DFT results

According to GGA-PBEsol, a Ta-on-Mo substitution in majindeite (Mg₂Mo₃O₈) (1 in 6) (remark: doubtful: this method may have relaxed the cell to another structure than the given one) has an electronic DOS in a window of about ±0.4 eV centered on the Fermi energy of 0.161 states/eV per atom. At the r²SCAN+SOC level, L12 AuCu3 (Pm-3m) shows an electronic DOS in a window of about ±0.4 eV centered on the Fermi energy of 0.272 states/eV per atom. According to vdW-DF-cx, a neutral Ta antisite on the Hf site in trigonal HfTaSe₃Te (P3m1, #156) (24-atom cell) has an electronic DOS in a window of about ±0.4 eV centered on the Fermi energy of 0.446 states/eV per atom. At the r²SCAN level, tetragonal LaPd₂O₄ (I4₁/a, #88) shows an electronic DOS in a window of about ±0.4 eV centered on the Fermi energy of 0.540 states/eV per atom. According to r²SCAN, tetragonal Sr₂Pd₄PAs₃ (P-4m2, #115) has an electronic DOS in a window of about ±0.4 eV centered on the Fermi energy of 0.483 states/eV per atom. According to HSE12s, W substituting for Nb in NbPd2 (Immm) (20% W) has an electronic DOS in a window of about ±0.4 eV centered on the Fermi energy of 0.480 states/eV per atom. At the HSE12s level, CdI2-type ZrTe₂ shows an electronic DOS in a window of about ±0.4 eV centered on the Fermi energy of 0.170 states/eV per atom. At the HSE06+D3(BJ) level, monoclinic WMo₂ReSe₈ (Pm, #6) shows an electronic DOS in a window of about ±0.4 eV centered on the Fermi energy of 0.278 states/eV per atom. At the GGA-PBEsol level, a P-on-vanadium substitution in VO₂(R) (1 in 8) shows an electronic DOS in a window of about ±0.4 eV centered on the Fermi energy of 0.439 states/eV per atom, an electron spin polarization in an energy window around E_F of 70.91 %, a net spin magnetisation per cell of 7.99 μ_B and a largest local spin magnetic moment μ_spin of 0.993 μ_B. According to r²SCAN+D3(BJ), a Bi-on-Se substitution (site 4 of 4) in 4H-NbSe₂ (1 in 24) (remark: doubtful: the average over energy may be far from the value at the Fermi level itself, and can even change the other way) has an electronic DOS in a window of about ±0.4 eV centered on the Fermi energy of 0.723 states/eV per atom. At the AM05 level, a neutral Sn-on-Bi antisite in In9SnBi2 (P4/mmm) (24-atom cell) (remark: doubtful: the cells may differ in a second way, such as a distortion that only some of them made, so their differences needn't come from the stated change) shows an electronic DOS in a window of about ±0.4 eV centered on the Fermi energy of 0.480 states/eV per atom. At the SG4 level, tetragonal BaZn₂GeSi (I4mm, #107) shows an electronic DOS in a window of about ±0.4 eV centered on the Fermi energy of 0.195 states/eV per atom.